First-principles data

Ba2Nb2O7 [Cmc21], (130) surface, ending in O over O and Ba / r2SCAN / occupied surface-state energy referenced to the valence band top 0.48 eV / mean tensile surface stress (τ11 + τ22)/2 0.4 N/m
LaMg2NbN4 [Pmn21], N vacancy, site 4b at 0.22 0.66 0.61, in the growth that favours it most / r2SCAN with HSE06 band edges (remark: further charges may be stable) / formation energy (EF = Eg/2) 0.91 eV
Ba-Sr-In-Al compound Ba2Sr3InAl5 [P-6m2, hexagonal], (10-11) surface, outermost layer Ba (out of BaAl), subsurface half a layer of Sr and InAl3 / r2SCAN / E_vac − EF 2.1 eV
Mn-Co-Al compound Mn3CoAl4 [P4/mmm, tetragonal], (001) surface, outermost layer Al, subsurface Co / r2SCAN / E_vac − EF 3.3 eV
TaMnSi [P-62m], (10-10) surface, ending in Ta over Si / r2SCAN / γ_surf 2.9 J/m²
BiMg2O6P [Pnma, orthorhombic], Sn replacing Bi / r2SCAN with HSE06 band edges / emission linewidth at 300 K for electron capture by the 0 charge state 0.68 eV
calcium silver oxide CaAg2O4 [I41/a, tetragonal], Ag-on-Ca antisite defect / r2SCAN with HSE06 band edges / (0/-1) thermodynamic transition level above the valence band edge 1.99 eV / (0/-1) thermodynamic transition level below the conduction band edge 0.49 eV
barium rhenium hydride (BaReH9) [P63/mmc, hexagonal], (10-12) surface, outermost layer H, subsurface 2 H and 2 H, from the bulk band edges / HSE06 / conduction band minimum below the vacuum level 2.4 eV
huntite-type neodymium gallium borate, Be replacing B, site 9e at 0.44 0 0.5, in the growth that favours it most / r2SCAN with HSE06 band edges (remark: further charges may be stable) / formation energy (EF = Eg/2) 0.52 eV
pyrite-type RuS2 [Pa-3], Br on S's site / r2SCAN with HSE06 band edges (remark: further charges may be stable) / N_unpaired (q = +1) 0.00 / N_unpaired (q = 0) 1
chalcopyrite-type zinc silicon diphosphide, Si-on-Zn antisite defect / r2SCAN with HSE06 band edges / ZPL energy for hole capture by the +1 charge state 1.30 eV / Franck-Condon shift dFC for capture of a hole by a center of charge +1 0.28 eV / average phonon energy for hole capture in charge state +1 41 meV / Huang–Rhys factor (lower bound) for hole capture in the +1 charge state 6.9 / classical activation energy for non-radiative capture of a hole by the defect with charge +1 0.92 eV / peak emission energy Eem for hole capture at charge +1 (if radiative) 1.02 eV
GdIn3 [Pm-3m], (110) surface, ending in half a plane of In over GdIn / r2SCAN / Gd magnetic moment (topmost sites, within atomic spheres) 7.21 μ_B